DFT-r2SCAN gives CdSb2 (Pna21) a density of 5.471 g/cm³, an average nearest-neighbour interatomic distance of 2.811 Å, a lattice parameter along the a axis of 11.21 Å, a lattice constant b of 6.228 Å, a length of lattice vector c of 6.192 Å and a ⟨d$_{NN}$⟩ (Sb site, 2-fold coordination) of 2.816 Å.
PET-MAD-S 1.6 (machine-learned potential) predicts that NiAs-type aluminum arsenide (+2.4% equibiaxial strain in (0001)) has a lowest ω$_{opt}$(Γ) (< 0 if imaginary) of 152.9 cm-1.